First-principles data

When In4P3As (Pmm2) is calculated with r²SCAN (remark: without LO-TO splitting), the highest zone-center phonon frequency is 331 cm-1.